A neutral Au(Pd) center (next to 2 Au and 10 Pd) in tetragonal AuPd₈ (space group I4/mmm, No. 139) (27-atom supercell) was studied in BEEF-vdW, where its DOS within ~0.4 eV of EF equals 1.632 states/eV per atom. Within r²SCAN, a neutral Zr vacancy (13-fold site) in Zr6RuTe2 (space group P31m) (27-atom cell, from the pure elements) is found to have an energy of formation of 1.8 eV. Within PBEsol, a neutral Ga vacancy (site 3 of 3) in InGa2As3 (space group Pmm2) (24-atom cell, from the pure elements) (remark: doubtful) is found to have an energy of formation of 2.9 eV. Within r²SCAN, an Al(Ni) center in monoclinic PtNiLa₂O₆ (space group C2/m, No. 12) (on 1 of 4 sublattice sites) (remark: not the ground state) is found to have a total magnetic moment per cell of 5 μB and a maximum atom-resolved spin moment of 1.539 μB. A Pb(In) center (site 3 of 5) in monoclinic In₅P₂Sb₃ (space group Cm, No. 8) (on 1 of 15 sublattice sites) was studied in r²SCAN+rVV10, where its ΔE_sub equals 1.1 eV. Within OFR2, tetragonal ZnAgAuPt (space group P4mm, No. 99) (remark: doubtful: it includes the strain energy of another functional's geometry) is found to have a ΔEf of -0.2 eV atom⁻¹. Within HSE06, the tetragonal SrB₂C₂ (100) surface (space group P4/mbm, No. 127) (13.5 Å thick) (remark: doubtful: it includes the strain energy of another functional's geometry) is found to have a surface energy γ of 1.9 J/m². Within GAM, P substituting for O in α-PbO2 (space group Pbcn) (1 in 16) is found to have a calculated energy gap between occupied and unoccupied states of 0.000 eV. orthorhombic HfY₂O₅ (space group Cmcm, No. 63) was studied in PET-OMAD-S (machine-learned potential), where its average volume per atom equals 15 Å3/atom. Within r²SCAN+rVV10, the tetragonal CuCo₄ (100) surface (space group I4/m, No. 87) (8.2 Å thick) is found to have a work function φ of 4.2 eV. An Ag(Ta) center in A15 SnTa₃ (on 1 of 24 sublattice sites) was studied in r²SCAN, where its unit-cell parameter a equals 5.292 angstrom, its average bond length at the dopant site (14 nearest neighbors) equals 3.113 angstrom and its relative change in volume per atom equals -0.027 %. the tetragonal NiPtFe₂ (100) surface (space group I4̄m2, No. 119) (7.3 Å thick) was studied in vdW-DF2, where its magnetic moment equals 1.7 μ_B/atom.